Simulation summary

formula  symmetry  method  result
monoclinic Pd₇Sn₃  C2/m, #12  HSE03  average volume per atom 16.5 Å3/atom
orthorhombic caesium lead triiodide  Cmcm, #63  mTASK  optical transition energy (median) 6.341 eV